compound  space group  system  theory  remark  average in-plane true stress at 10% biaxial strain [GPa]  average in-plane true stress at 12% biaxial strain [GPa]  average in-plane true stress at 14% biaxial strain [GPa]  average in-plane true stress at 16% biaxial strain [GPa]  average in-plane true stress at 18% biaxial strain [GPa]  average in-plane true stress at 20% biaxial strain [GPa]
ZrN  Fm-3m  in biaxial tension in (110), equal strains in the plane, free along its normal  r2SCAN meta-GGA  past the first instability in r2SCAN  36.7  41.0  44.4  47.0  48.9  50.1